Simulation summary

1. RhSn₄(001) slab (space group #142), 11.6 Å film: DFT (PBEsol) work function 4.23 eV
2. PtAu₅Ag₄(110) slab (space group #123), 8.1 Å film: DFT (PBEsol) surface energy 1.30 J/m²